Computed values

gas-phase dissociative electron attachment e⁻ + GaCl2(NHtBu) → GaCl(NHtBu) + Cl⁻
functional: r²SCAN-D4//ωB97X-D3(BJ)
remark: not checked against measurements
thermodynamic threshold (T = 0 K): 0.69 eV

amorphous Al₂O₃ surface with OH at an areal density of 7.2 nm⁻², C atom (bonded to 3 H and N; one of 6 alike) of intact adsorbed SiH(NMe2)3, adsorbed at an areal density of 0.90/nm²
functional: HSE06 ΔSCF on r²SCAN+rVV10 geometries
remark: not checked against measurements; one small patch, and a learned potential made the glass; the surface is metastable, as it has a lower form
C 1s binding energy shift with respect to C bound to 3 H and one N in gaseous tris(dimethylamino)silane: 0.20 eV

the gas-phase reaction [BH2F]2 → 2 BH2F
functional: a collision-limit estimate on CCSD(T)//PBE0-D3(BJ)
remark: not checked against measurements; at the collision or kT/h limit
upper limit of log10 k∞ (k∞ in s⁻¹) at 300 °C: 13.1
upper limit of log10 k∞ (k∞ in s⁻¹) at 400 °C: 13.1

chlorine at a Σ3 (112)[1-10] symmetrical tilt grain boundary in face-centered cubic rhodium, substitutional at Rh site, 5.65 solute atoms/nm²
functional: LAK + Landauer transport
remark: the same calculation in r2SCAN missed its lab check on pure metals' clean boundaries; may not be converged
added area-specific resistance vs. the undoped boundary: 0.28 fΩ m²
areal resistance: 0.627 fΩ m²
mean electron reflection probability: 59.4 %
conductance per area from the Landauer formula: 0.9474 ×10¹⁵ S/m²

a-ZrO₂ between two TiN(001) contacts, Zr atom (bonded to 5 O at 1.97 to 2.20 Å; 3.4 Å into the amorphous ZrO2 from the electrode's outer plane) in a stack
functional: PBEsol ΔSCF on r²SCAN geometries
remark: atoms' shifts narrowly missed their lab check; one small model of the interface; the stack has a lower, rebuilt form; a final state screened by an electron from the metal, up to 1 eV under the poorly screened one; the oxide's binding energies are probably too high
Zr 3d chemical shift with respect to ZrF₄ vapour (solid's binding energy from the Fermi level, vapour's from the vacuum level): -8.97 eV

gas-phase reaction GaH2(nPr) → GaH + C3H8
functional: r²SCAN-D4//PBE0-D3(BJ)
remark: not checked against measurements
one-step enthalpic barrier at 298 K: 197.9 kJ mol⁻¹

a-HfO₂ slab with 6.7 surface OH per nm², tetrakis(ethylmethylamido)hafnium adsorbed on a full inhibitor layer of trimethoxy(propyl)silane (bound by Si(nPr)(OMe)3 + H* → SiC5H13O2* + CH4O; 2.5 per nm²), less one molecule per cell,, in-plane cell area 1.19 nm²
functional: r²SCAN+rVV10
remark: crowded by its periodic images; one patch of a glass that a learned potential made
shortest H–Hf distance between the molecule and the surface (H in the molecule, Hf in the surface): 3.42 Å
precursor Hf height above the top non-hydrogen atom of the undisturbed layer: 1.8 Å
adsorbate net charge from Bader analysis: 0.02 e

reaction SiHN(CH3)2* → SiN(CH3)2* + H* on Si-terminated ZrSi2(021) (axes c < a < b)
functional: optB88-vdW//rev-vdW-DF2
remark: the same calculation in rev-vdW-DF2 missed its lab check
activation energy from the adsorbed reactant: 0.30 eV

LaScO₃ (perovskite), biaxially strained (001) film, ε = 0%, Pnma structure
functional: PBEsol
remark: not checked against measurements
lowest zone-center optical phonon frequency of the 20-atom cell without LO-TO splitting: 90 cm⁻¹
Gamma-point frequency of the top optical branch (20-atom cell, nonanalytic term omitted): 660 cm⁻¹

In in place of one Si atom 5.1 Å below the Si-terminated PtSi(011) surface, axes b < a < c
functional: RPBE on rescaled rev-vdW-DF2 geometries
remark: the same calculation in rev-vdW-DF2 missed its lab check on pure metals
ΔE for host + InH₃(g) → host with In in place of one Si + 3/2 H₂(g) + Si(s): -0.99 eV

amorphous indium-zinc oxide (2:1 In:Zn), O atom (bonded to 4 In at 2.13 to 2.24 Å), quenched structure 2, no defects
functional: HSE06 on r²SCAN geometries
remark: such values missed their lab check; a learned potential made the glass
¹⁷O C_Q: 2.20 MHz

Ge-doped layered hexagonal Al₀.₇₅Sc₀.₂₅N with charge-compensating cation vacancies (Ge on 6.25%, vacancies on 2.08% of cation sites), layers held flat, zero stress, one Al₃₂Sc₁₂Ge₃N₄₈ special quasirandom structure (SQS)
functional: HSE06 on r²SCAN+rVV10 geometries
remark: this method missed its lab check
calculated band-gap energy (counting any defect levels): 3.26 eV

tantalum disilicide (P6₂22), cobalt interstitial migration
functional: PBEsol on r²SCAN geometries
remark: not checked against measurements
E_m along [100]: 2.69 eV
activation energy for migration in three dimensions: 2.81 eV
highest saddle-point energy along the Co diffusion path relative to bulk Co: 3.74 eV

an adlayer of atomic P on Mo(110), 1.12 nm² cell
functional: rev-vdW-DF2
remark: at best metastable in rev-vdW-DF2
E_form per adsorbate (mean, 16.9 nm⁻², reference states PH₃(g), H₂(g)): -1.08 eV

a-Ga₂O₃:O_i, peroxide dumbbell when relaxed at charge 0, O–Ga bonds of 1.97/2.01 Å at one end and 1.88/2.12 Å at the other, ε_F at CBM, vs. ½O₂
functional: HISS
remark: a learned potential made the glass; not checked against measurements, and a related check on crystals missed; a single hole may be bound too weakly; one site in one model
formation energy in charge state -1: -0.75 eV

0.25 ML O(hcp)/Ru(0001)-(2×2), Cl atom (bonded to 3 Ru of the surface; one of 2 alike) of reacted GaCl3 (split into ClGa (on Ru) and 2 × Cl (on Ru)), adsorbed at an areal density of 0.99/nm²
functional: r²SCAN+rVV10
remark: other products may be lower
shortest Cl(adsorbate)–Ru(surface) bond length: 2.47 Å
max. Cl-Ru bond length (adsorbate-substrate): 2.50 Å
height relative to the topmost heavy atom of the surface before adsorption: 0.9 Å

initially bare Si(100), with buckled dimers (p(2×2)), after adsorbing 13.5 Cl per nm², 1.18 nm² cell
functional: r²SCAN+rVV10
remark: a rebuilt layer, which a real surface needn't reach
back bonds broken per computational cell: 8

clean W(110), ordered monolayer of the phosphonic acid C12H27O3P (R-PO(OH)2 → RPO3H* + ½ H2, R = dodecyl), 4.72 molecules/nm², 1 per cell
functional: optB88-vdW on rev-vdW-DF2 geometries
remark: not checked against measurements
monolayer formation energy per molecule from the uncoated substrate and the vapor (negative values favorable): -4.30 eV

orthorhombic Hf0.5Zr0.5O2 between TiN(111) electrodes with 5.6 more O per nm², O atom (bonded to 2 Hf at 2.10 to 2.20 Å and 2 Ti at 2.23 to 2.41 Å; 2.3 Å from the defect's centre; 1.5 Å into the orthorhombic Hf0.5Zr0.5O2 from the electrode's outer plane that the polarization points towards) at a Ti vacancy (in the electrode's outer plane that the polarization points towards) in a stack
functional: r²SCAN ΔSCF
remark: atoms' shifts narrowly missed their lab check; one small model of the interface; the oxide has a head-to-head domain wall; the shift's zero is unsure by a few tenths of an eV
core-level O 1s binding-energy shift (relative to the mean line 3 to 5.5 Å from the metal in the orthorhombic Hf0.5Zr0.5O2 without the defect): -0.46 eV

w-AlN:Sc with Sc at 16.7% of cation sites, (0001) film, equibiaxial strain -3%, one SQS realization, cell contents Al₄₀Sc₈N₄₈
functional: PBEsol
remark: the same calculation in r2SCAN+rVV10 missed its lab check
electromechanical coupling coefficient k_t²: 4.7 %

wurtzite gallium nitride (P6₃mc), (Nᵢ + P_{N}) complex, charge -1, atom: N with 1 P at 1.69 Å and 3 Ga at 1.83 to 2.08 Å, part of the defect
functional: r²SCAN
ground-state partial charge on nitrogen from Bader analysis: -1.86 e
Bader charge difference Δq of N (defective minus pristine crystal): -0.25 e

a-InGaZnO (In:Ga:Zn = 10:1:1), O atom (bonded to 4 In at 2.15 to 2.30 Å), quenched structure 3, no defects
functional: r²SCAN
remark: such values missed their lab check; a learned potential made the glass
¹⁷O C_Q: 1.28 MHz
EFG asymmetry parameter η: 0.79

cubic yttrium oxide (Ia-3), V_{Y}, charge -2, spin 1/2, on the Y site with 6 O at a mean 2.28 Å, about C1 symmetry, nucleus: Y with 6 O at 2.20 to 2.37 Å, 2.29 Å from the atom with the most spin
functional: r²SCAN on HSE06 geometries
remark: this charge is never the stable one; the isotropic part lacks core polarization
isotropic HFCC of ⁸⁹Y: 7.75 MHz
A_dip(⁸⁹Y) (A∥ = A_iso + 2A_dip): -0.17 MHz

Si dangling bond (backed by two O and one Si) with B in place of the Si near the interface of SiO2 on Si(110), 1.4 Å into the a-SiO₂ from interface 1
functional: HSE06
remark: one site in one model; shallow levels aren't counted
stable charge state throughout the Si band gap: 0.00 e